DFT-LDA predicts that 2H-WSe2 (space group P63/mmc) has an average electron effective mass of 0.44 m0.
PW91 predicts that Ge2N2O (space group Cmc21) (+1.5% biaxial strain in the (001) plane, other dimensions held) has an average electron effective mass of 0.31 m0.